Simulation summary

Task: estimate the DFT-r2SCAN result for SrPd6In6 (Immm, orthorhombic).
Answer: width of the photon-energy range with hyperbolic dispersion 0.00 eV and average imaginary part of the interband relative permittivity (800–2500 nm) 39

Task: estimate the DFT-r2SCAN result for Li2Ca2Ta3O10 (I4/mmm, tetragonal).
Answer: width of the photon-energy range with hyperbolic dispersion 1.08 eV and average imaginary part of the interband relative permittivity (800–2500 nm) 1.6

Q: What does DFT-r2SCAN give for La8CuSn2 (C2/m, monoclinic)?
A: The width of the photon-energy range with hyperbolic dispersion is 0.00 eV and the average imaginary part of the interband relative permittivity (800–2500 nm) is 45.

Q: What does DFT-r2SCAN give for Ba2In5Ga3 (P-4m2)?
A: The width of the photon-energy range with hyperbolic dispersion is 0.00 eV and the average imaginary part of the interband relative permittivity (800–2500 nm) is 34.